AM05 predicts that the (11-20) face of trigonal La6Co2Ni (P-31m) (10.3 Å thick film) has a density of states within about 0.2 eV of the Fermi energy of 1.028 states/eV per atom.

HSE06 hybrid DFT predicts that Se substituting for Sb in Al4As3Sb (I-42m) (1 in 4) has a calculated largest eigenvalue gap in the neighborhood of the Fermi level of 1.632 eV and a calculated HOMO-LUMO gap of 0.000 eV.

HSE06 hybrid DFT gives the (100) surface of Rb3AuSn4 (Pmmn) (10.6 Å film) a calculated electronic band gap of 0.40 eV.

DFT-LDA predicts that the (001) face of orthorhombic ZrCoSi (Pnma) (14.1 Å thick film) (remark: doubtful: it includes the strain energy of another functional's geometry) has a γ_surf of 2.87 J m⁻².